Computed values

Ag at the Si position (Ag_Si) in Ti3SiC2 (P6_3/mmc) was studied in RPBE on r2SCAN geometries (remark: not checked against measurements), where its heat of solution of silver (references: bulk Ag and bulk Si) equals 1.53 eV.
Within HSE06 on r2SCAN geometries, an O atom (bonded to 1 Ga and 2 Zn; 2.80 Å from the defect) at interstitial H (charge +1; as a hydroxyl; nearest metals Zn at 2.4 Å, Zn at 2.4 Å, Zn at 2.4 Å, Ga at 2.6 Å and Zn at 2.8 Å) in gallium zinc oxide (amorphous, 1 Ga per 2 Zn) (remark: such values missed their lab check; a learned potential made the glass; includes a lasting rearrangement of the glass) is found to have a ¹⁷O quadrupolar coupling constant C_Q of 5.23 MHz.
Within PBEsol on HSE06 geometries, the S-Nb pair (S_O–Nb_Hf) in monoclinic HfO2 (P2_1/c) (charge -1, spin 1, on the O site with 3 Hf at a mean 2.08 Å, about C1 symmetry, nucleus: O with 3 Hf at 2.12 to 2.23 Å and 1 Nb at 2.17 Å, 2.17 Å from the atom with the most spin) (remark: the sign means little, as η is near 1) is found to have a ¹⁷O quadrupolar coupling constant C_Q of -0.72 MHz.
Within rev-vdW-DF2//r2SCAN+rVV10, the reaction O-H* + AlMe3 → O-AlMe2* + CH4 (first ligand exchange) on Si0.5Ge0.5(100), with OH on each dimer's Si and H on its Ge, on alternate sides of the row (surface supercell of 1.22 nm²) (remark: r2SCAN+rVV10 missed its lab check on barriers; one random arrangement of the alloy) is found to have a forward reaction barrier from the adsorbed state of 0.55 eV, a saddle-point energy relative to the separated reactants of -0.68 eV and an activation energy of the reverse reaction starting from the adsorbed products of 1.50 eV.
Within RPBE//rev-vdW-DF2, the elementary step Al(CH3)3* → Al(CH3)2* + CH3* on CoAl(110) (Al/Co termination) precovered with 6.6 CO per nm² (A = 0.91 nm²) (remark: an adsorbed state may be short-lived; the layer rearranges into a higher form than its reference, and a lower one may exist; no saddle, as the path falls straight to the products; DFT didn't follow the whole path; the reactant is unbound in this method, so this means little) is found to have a peak energy of the proposed reaction pathway with respect to the adsorbed reactant of 0.61 eV.
An O atom (bonded to 4 Zn; 3.33 Å from the defect) at interstitial H (charge -1; as a hydroxyl; nearest metals Zn at 2.5 Å, Zn at 2.6 Å, Zn at 2.7 Å, Zn at 2.8 Å and Zn at 2.9 Å) in gallium zinc oxide (amorphous, 1 Ga per 5 Zn) was studied in DFT (r2SCAN) (remark: not checked against measurements; a learned potential made the glass; metals trap two of the electrons, and in HSE06 such forms are almost never as stable as charge +1; includes a lasting rearrangement of the glass; without the cell's charged background, about 0.2 eV higher per unit of positive charge; with the core hole its sign may differ), where its initial-state chemical shift of the O 1s binding energy from its mean in the defect-free film equals -0.27 eV and its initial-state oxygen 1s core-electron binding energy minus that of the same atom without the defect equals -0.43 eV.
Sb at the S position (Sb_S) in Ge4SeS3 (P-1) (atomically ordered alloy, substitution at the 2i Wyckoff site, 3 neighbouring Ge atoms, average site–Ge distance 2.44 Å) was studied in r2SCAN+rVV10 with HSE06 band edges (remark: such peaks were too low in GaN; this method missed its lab check on levels), where its photoluminescence peak energy for radiative recombination of a conduction-band electron with the defect in charge state 0 equals 1.13 eV.
Within DFT (r2SCAN), a Zn atom (bonded to 4 O and 1 H; to 4 O without the defect; 1.90 Å from the defect) at two interstitial H from a split H2 (charge 0; as one H on metal and a hydroxyl; the metals nearest to either H are Zn at 1.6 Å, Zn at 1.9 Å, Ga at 2.3 Å, Zn at 2.5 Å and In at 2.7 Å) in In-Ga-Zn oxide (amorphous, 3:1:2 metal atomic ratio) (remark: not checked against measurements; a learned potential made the glass; includes a lasting rearrangement of the glass; with the core hole its sign may differ) is found to have an initial-state chemical shift of the Zn 1s binding energy from its mean in the defect-free film of 0.26 eV and an initial-state zinc 1s core-electron binding energy minus that of the same atom without the defect of 0.11 eV.
Within HSE06 on r2SCAN+rVV10 geometries, the 2H polytype of MoS2 (P63/mmc) with oxygen replacing 6.25% of the sulfur (2.3×10²¹ dopant atoms per cm³) (bulk layered host at its undoped r2SCAN+rVV10 lattice constants, regularly spaced neutral dopants, without spin-orbit effects) (remark: not checked against measurements) is found to have a free carriers per dopant in the host bands of 0.00 and a calculated undoped band-gap energy E_g0 of 1.489 eV.
Within r2SCAN+rVV10, Cr on Ge's site in Ge4Se3S (P-1) (an ordered alloy, on the 2i site with 1 S + 2 Se neighbours at a mean 2.53 Å) is found to have a Cr–S nearest-neighbour bond length for charge +1 of 2.38 angstrom, an off-center displacement of Cr (charge state +1) of 0.76 angstrom, a Cr–S nearest-neighbour bond length for charge 0 of 2.41 angstrom, an off-center displacement of Cr (charge state 0) of 0.67 angstrom, a Cr–S nearest-neighbour bond length for charge -1 of 2.49 angstrom and an off-center displacement of Cr (charge state -1) of 0.73 angstrom.
Within hybrid DFT (HSE06), interstitial hydrogen near the interface between SiO2 and Si(001) (within amorphous SiO2, 0.4 Å off interface 1, attached to 1 O in charge state q = +1, to 1 Si in charge state q = -1) (remark: one site in one model) is found to have an integrated spin density in charge state -1 of 0.00 μ_B, a d(H–Si), shortest bond of the H atom, q = -1 of 1.489 angstrom and a partial charge of the hydrogen atom from intrinsic atomic orbitals, charge state -1 of -0.17 e.
Within B3LYP-D4/C-PCM, the first transition state in the aqueous cleavage of the In-O bond of In(OH)2(H2O)-OSn(OH)3 (a cluster model of an oxide of In, Ga, Zn or Sn, such as IGZO or ITO) by H3PO4 (3 further explicit waters, etchant at 1 mol/L, a path on which the metal first binds the new group; at this point: In-O forms) is found to have a ∠(incoming group···central atom–leaving group) of 76 °.
Within optB88-vdW on rev-vdW-DF2 geometries, an ordered monolayer of the amine C10H6F17N (R-NH2 → RNH2*, R = 1H,1H,2H,2H-perfluorodecyl) on rutile SnO2, clean (110) surface (grafting density 2.33 molecules/nm², 1 per simulation cell) (remark: not checked against measurements; sensitive to the slab's thickness) is found to have a monolayer formation energy per molecule from the uncoated substrate and the vapor (negative values favorable) of -3.14 eV.
a lone Al adatom on an Mn-doped Al(111) surface (1/4 of top-layer sites substituted) was studied in RPBE (remark: not checked against measurements; the adatom is metastable, as it's lower once it enters or rearranges the surface; the adatom is partly embedded, or the surface buckles under it; the added element's arrangement is assumed), where its surface migration energy by the hopping mechanism, easiest direction equals 0.523 eV and its exchange diffusion barrier with a surface atom equals 0.408 eV.
Within DFT-PBEsol, the band of the Si-O stretch of OH bonded to Si (mixed with the bend of OH bonded to Si; motion of the slab's own bonds; the lower in wavenumber of 2 such; 2 modes per cell) at the reacting site before the step O-SiMe3* + SiH2Cl2 → O-SiH2Cl* + SiMe3Cl (earlier: SiMe3(NMe2) binds at O-H and loses NMe2 as HNMe2) on α-cristobalite SiO2(101) with 4.9 single silanols per nm² (1.6 nm² cell) is found to have a mean internuclear distance r of the bonds taking part in the stretch of 1.643 angstrom.
An ordered monolayer of C6H6O (R-OH → RO* + ½ H2, R = phenyl) on adsorbate-free Ir(111) surface (grafting density 3.93 molecules/nm², 2 per simulation cell) was studied in optB88-vdW on rev-vdW-DF2 geometries (remark: not checked against measurements; noisy by about 0.05 eV), where its work function Φ of the uncoated substrate equals 5.78 eV.
Within DD-PBE0 on HSE06 geometries, Tc at the Zr position (Tc_Zr) in monoclinic ZrO2 (P2_1/c) (charge +2, spin 1/2, about C1 symmetry, nucleus: O with 1 Tc at 1.86 Å and 2 Zr at 2.26 to 2.29 Å, 1.86 Å from the atom with the most spin) is found to have an a_iso(¹⁷O) of -3.26 MHz, a ¹⁷O anisotropic hfi parameter (A∥ − a)/2 of -13.3 MHz, a ¹⁷O quadrupolar coupling constant C_Q of -5.04 MHz and a local spin population from Voronoi analysis of 0.061 electrons.
Within DFT (r2SCAN), the Ge-Be pair (Ge_Al–Be_Al) in AlN (q = 0) (remark: such values missed their lab check, which had only other elements) is found to have a mean initial-state Al 2p binding energy shift of 2 atoms at 2.7 Å from the defect centre, relative to the pristine crystal of 0.01 eV, an initial-state Al 2p core-level binding energy shift relative to the pristine crystal for an atom 3.8 Å from the defect center of -0.20 eV, a mean initial-state Al 2p binding energy shift of 2 atoms at 4.0 Å from the defect centre, relative to the pristine crystal of -0.21 eV and a mean initial-state Al 2p binding energy shift of 2 atoms at 4.3 Å from the defect centre, relative to the pristine crystal of -0.22 eV.
The 60 Zn atoms in indium zinc oxide (amorphous, 1 In per 5 Zn) (quenched structure 3, no defects) was studied in DFT (r2SCAN) (remark: not checked against measurements; a learned potential made the glass), where its one-sigma scatter of initial-state 1s BE shifts among Zn atoms equals 0.26 eV, its lowest initial-state Zn 1s BE shift relative to the site average equals -0.58 eV and its maximum ΔE_B(Zn 1s) (initial-state, relative to the atoms' mean) equals 0.78 eV.
Within DFT (r2SCAN), Sn on B's site in HfB2 (P6/mmm) (rich limits set by the pure elements or spontaneous vacancies, ignoring other compounds) (remark: not checked against measurements; may not be converged with the cell's size) is found to have a Sn impurity formation energy in the Hf-rich limit, referenced to bulk Sn of 6.52 eV and a Sn impurity formation energy in the B-rich limit, referenced to bulk Sn of 8.12 eV.
atomic O coadsorbed with 1.8 preadsorbed CH2CHCHCH2 per nm² on Mo(110) (A = 1.12 nm²) was studied in rev-vdW-DF2 (remark: the layer has a lower arrangement that the search missed), where its sum of net atomic Bader charges over the adsorbate equals -1.09 e, its adsorption-induced work function change equals 0.02 eV and its highest unscaled harmonic adsorbate frequency ω_max equals 503 cm^-1.
Within DFT (r2SCAN), an O atom (bonded to 2 In and 1 Ga; 2.85 Å from the defect) at an O vacancy with one H 3.4 Å away (charge -1; as H on metal; the missing O was bonded to 1 Ga and 3 Zn; the metals nearest to the vacant site are Zn at 1.5 Å, Ga at 1.6 Å, Zn at 2.8 Å, Zn at 3.3 Å and Zn at 3.4 Å) in In-Ga-Zn oxide (amorphous, 1:1:2 metal atomic ratio) (remark: not checked against measurements; a learned potential made the glass; metals trap two of the electrons, and in HSE06 such forms are almost never as stable as charge +1; without the cell's charged background, about 0.2 eV higher per unit of positive charge; with the core hole its sign may differ) is found to have an initial-state chemical shift of the O 1s binding energy from its mean in the defect-free film of -0.20 eV and an initial-state oxygen 1s core-electron binding energy minus that of the same atom without the defect of -0.05 eV.
Within hybrid DFT (HSE06), near-interfacial O_i defect in an a-HfO2/a-InGaZn4O7 stack (host a-InGaZn4O7, depth from interface 1: 0.5 Å, bonded neighbors: 2 O at q = +2, 2 Hf and 1 Zn at q = -2, Fermi level: VBM of a-InGaZn4O7, reservoir: O2 molecules) (remark: one site in one model; the defect moves or rebonds away from this site; not checked against measurements) is found to have a formation energy, charge state 0 of 0.48 eV and a formation energy, charge state -1 of 2.67 eV.
Random substitution of aluminum by germanium in NiAl (Pm-3m) (11.8 defects per 100 lattice sites, i.e. 24% of the Al sublattice) was studied in DFT-PBEsol, where its typical nearest-neighbor distance d(Ge–Ge) equals 3.00 angstrom, its typical separation of Ge from its nearest Al neighbour equals 2.84 angstrom, its typical separation of Ge from its nearest Ni neighbour equals 2.44 angstrom, its typical nearest-neighbor distance d(Al–Al) equals 2.83 angstrom, its typical separation of Al from its nearest Ni neighbour equals 2.47 angstrom and its typical nearest-neighbor distance d(Ni–Ni) equals 2.82 angstrom.
Within PBE0-D3(BJ)/SMD//B3LYP-D4, the aqueous cleavage of the Si-O bond of Si-OH at a corner of the cage Si4O6, whose other corners bear H (a cluster model of SiO2) by water (helped by H3PO4) (explicit solvation by 3 further H2O, 1 mol dm⁻³ etchant, by an associative mechanism) (remark: this method missed its lab check; a structure keeps a stray imaginary mode) is found to have a Gibbs free energy barrier at 25 °C (largest rise from the reactants or any preceding minimum) of 52.4 kJ/mol and a log₁₀(k_TST/s⁻¹) per bond (25 °C, [etchant] = 1 M) of 3.6.
Within DD-r2SCAN, Ta on Hf's site next to interstitial H in HfZrO4 (Pc) (net spin 1 μB at charge -1 and 0 μB at charge -2, in a metastable form at charge -1) (remark: a lower electronic state was found; such values missed their lab check) is found to have a Franck–Condon energy E_FC in final charge state -1, from the ground-state geometry of initial charge state -2 of 1.22 eV, a Huang–Rhys factor in charge state -1, starting from the geometry of charge state -2 of 51, an energy of the effective phonon mode at charge -1, 1D configuration coordinate for the -1/-2 transition of 20 meV, a Franck–Condon energy E_FC in final charge state -2, from the ground-state geometry of initial charge state -1 of 1.23 eV, a Huang–Rhys factor in charge state -2, starting from the geometry of charge state -1 of 42 and an energy of the effective phonon mode at charge -2, 1D configuration coordinate for the -1/-2 transition of 24 meV.
Within HISS, C on Si's site near the interface of nitrided SiO2 on the polar faces of 4H-SiC (0.9 Å into the amorphous SiO2 from interface 2, the C face, (000-1), of 4H-SiC against nitrided SiO2, at a site bonded to 1 C + 3 O) (remark: one site in one model; includes a wider rearrangement of the stack; not converged with the cell's size; the same calculation in HSE06 missed its lab check) is found to have a defect level (+2/0) above E_V of 4H-SiC of 0.12 eV.
Within LDA on r2SCAN+rVV10 geometries, Si_Hf–V_O complex at the 180° (010) domain wall in orthorhombic Pca2_1 HfO2 (X_2^- mode keeps its sign across the DW, polar layers unshifted, q = 0, pair at (0, 0, 0) and (0.25, -0.25, 0.25) in the nonpolar reference cell, O_3c site, 1 pair/53 Å² of DW) (remark: not checked against measurements; the defect partly reverses its neighbours) is found to have an abs(E_domain 1 − E_domain 2) of the defect of 0.406 eV.
Within ωB97M-V/SMD//B3LYP-D4 with no outer waters, the aqueous species Au(C2H3N3)2⁺ (linear, singlet, ligand bound by 2 ring N, protonated at ring N ×2; ligand, in any protonation state: 1,2,4-triazole) is found to have a HOMO eigenvalue of -10.103 eV, a lowest unoccupied MO energy (orbital may be spatially diffuse) of 1.041 eV, an implicit-solvent free energy of solvation of -241.5 kJ/mol and a magnitude of the dipole moment with the center of mass as origin of 4.61 D.
Within RPBE//rev-vdW-DF2, the reaction Ti(N(CH3)2)2Cl2* → Ti(N(CH3)2)Cl2* + N(CH3)2* on Al-terminated γ-TiAl(110) precovered with 7.3 Cl per nm² (A = 1.37 nm²) (remark: the layer has a lower arrangement that the search missed; the surface itself rearranges; counts from the reactant's rearranged layer; the top may be too high, as its layer is in a higher form than the reactant's; the search may have missed a lower arrangement of the layer; may include a further rebuilding of the surface; the layer is metastable; any barrier to entering the layer is left out) is found to have a TS energy vs. gas-phase reactant of 3.02 eV.
Within B2GP-PLYP-D3(BJ)//ωB97X-D3(BJ), the gas-phase dissociative ionization e⁻ + Hf(iPr)(NMe2)3 → Hf(iPr)(NMe2)2 + NMe2⁺ (rearranged) + 2 e⁻ (remark: not checked against measurements) is found to have a thermochemical threshold at 0 K of 10.10 eV.
Within LAK on r2SCAN geometries, an In atom (bonded to 5 O; 2.95 Å from the defect) at an O vacancy (charge 0; the missing O was bonded to 1 In and 2 Ga; nearest metals Ga at 1.7 Å, Ga at 2.0 Å, In at 2.4 Å, In at 2.9 Å and Ga at 3.7 Å) in indium gallium oxide (amorphous, 2 In per 1 Ga) (remark: such values missed their lab check, which had only other elements; a learned potential made the glass; it may ionize in a larger cell; the sign means little, as η is near 1) is found to have a ¹¹⁵In NQCC (C_Q) of 236 MHz.